crystal; space group; case; theory; remark; result
C3 N1 Ta4; Pm-3m; -; PET-OMAD-S (machine-learned potential); -; "shear modulus (Hill average) 152.0 GPa; Young's modulus (Hill average) 391.9 GPa; elastic constant C11 672.2 GPa; elastic constant C12 127.5 GPa; elastic constant C44 100.7 GPa; Poisson's ratio (Hill average) 0.289"
WMo3S8; P-6m2; +1.5% uniaxial strain along [11-20]; GW (G0W0@PBE); -; calculated band gap 1.26 eV
Ba2 O3 Sr1; P-3m1; -; PBEsol; -; bulk modulus 83 GPa
Ba3 O9 Sn1 Ti2; P4/mmm; at 16 GPa; rigid-ion Morse (force field); -; volume 12.2 Å³/atom
Ca1 Hf1 S2 Sb2; P4mm; -; r2SCAN; -; "density 6.271 g/cm³; mean distance to the nearest neighbour 2.692 Å; lattice constant a 4.025 Å; lattice constant c 8.601 Å; mean distance from the Ca site to its 5 nearest neighbours 2.880 Å"
LiBiO3; R-3c; -; PBEsol; -; formation energy -1.14 eV/atom
ZrTi2GeO8; P2; -; LDA; doubtful; hole mass (harmonic mean over directions) 3.537 m_e
Ir1 Ta2; I4/mcm; -; PET-OMat-S (machine-learned potential); -; volume 17.7 Å³/atom
Ge4 La3 Mn4 Y1; P4mm; -; PBE; -; largest spin moment on one atom 3.250 μB
Ir1 Pt1 Si2; Pmm2; -; PBE; -; calculated band gap 0.00 eV
N5 Sc3 Y2; C2/m; -; MACE-MPA-0 (machine-learned potential); -; formation energy -1.82 eV/atom
Al1 As2 In1; P4/mmm; -; PBEsol; -; "density 5.895 g/cm³; mean distance to the nearest neighbour 2.730 Å; lattice constant a 3.879 Å; lattice constant c 5.460 Å; mean distance from the In site to its 6 nearest neighbours 2.739 Å"